A surface Rh atom (bonded to H and 9 Rh; level with the adsorbate-free surface's top heavy atom; one of 4 alike) beside reacted Si2H6 (split into H2Si2 (on Rh) and 4 × H (on Rh)) on bare Rh(111) (coverage 1.01 per nm²) was studied in PBEsol ΔSCF on r2SCAN+rVV10 geometries (remark: its lab check passed, but had no case like this; other products may be lower), where its Rh 3d5/2 XPS peak position on a Fermi-referenced binding-energy scale calibrated with one measured line equals 306.77 eV and its ΔBE(Rh 3d5/2) vs. the substrate peak equals -0.45 eV.